DFT results

Task: estimate the DFT-PBE result for GaAlPN (Pm) (remark: doubtful: it includes the strain energy of another functional's geometry).
Answer: formation energy -0.55 eV per atom

Q: What does MACE-MPA-0 (machine-learned potential) give for In2AlGaO6 (Imm2)?
A: The formation energy is -2.12 eV per atom.

Task: estimate the DFT-PBE result for ReMoO6 (P4mm) (remark: doubtful: it includes the strain energy of another functional's geometry).
Answer: formation energy -1.78 eV per atom

Task: estimate the PBE+U result for Tl2CoBa2O6 (Cm).
Answer: formation energy -1.85 eV per atom

Q: What does DFT (LDA) give for BiSbSe3 (R3m)?
A: The formation energy is -0.28 eV per atom.

Task: estimate the MACE-MPA-0 (machine-learned potential) result for NbBaO2S (P4/mmm).
Answer: formation energy -2.29 eV per atom

Q: What does PET-OMat-S (machine-learned potential) give for B4NPAs2 (R3m)?
A: The formation energy is 0.02 eV per atom.

Q: What does MACE-MPA-0 (machine-learned potential) give for TiHfPb2O6 (P4/mmm) (initial structure: P4/mmm)?
A: The formation energy is -2.56 eV per atom.